Simulation summary

[PET-OMAD-S (machine-learned potential)] CuPdZr2 (P4/mmm, tetragonal), uniaxial [110] strain of -1%: average volume per atom = 17 Å3/atom
[PBEsol] In2Ga2PSb3 (P3m1): average volume per atom = 29 Å3/atom
[PBEsol] Ag2BeSiS4 (C2, monoclinic), I-4 site ordering: average volume per atom = 19 Å3/atom
[HSE06] Sr3SnS (Pm-3m): average volume per atom = 36 Å3/atom
[PBEsol] Cu2Pt3Mo (P4/mmm, tetragonal): average volume per atom = 14 Å3/atom
[PET-OMat-S+D3(BJ) (machine-learned potential)] SnTeS4 (P1, triclinic): average volume per atom = 23 Å3/atom
[r2SCAN] Ta5Sc (C2/m, monoclinic): average volume per atom = 19 Å3/atom
[r2SCAN] Ta2PbKO6 (Fm-3m, cubic), uniaxial [110] strain of -2%: average volume per atom = 13 Å3/atom
[r2SCAN] InGeP (P63mc, hexagonal) (remark: doubtful): average volume per atom = 22 Å3/atom
[PBEsol] Sn2SrRb2S4 (C2/m, monoclinic), biaxially strained by -1% in the (001) plane: average volume per atom = 29 Å3/atom
[SevenNet-l3i5 (machine-learned potential)] Mn4Ga2GeC (P-3m1): average volume per atom = 13 Å3/atom
[r2SCAN] Al2Ga2InP5 (I-4m2, tetragonal): average volume per atom = 21 Å3/atom